| Crystal | Symmetry | System | Functional | Bader charge of the Fe atom in charge state +3 [e] | Bader charge of the Fe atom in charge state +2 [e] | Bader charge of the Fe atom in charge state +1 [e] | Bader charge of the Fe atom in charge state 0 [e] |
|---|---|---|---|---|---|---|---|
| MgZnSe2 | P-4m2 | Fe_i, an ordered alloy | r2SCAN+rVV10 | 1.02 | 0.83 | 0.58 | 0.32 |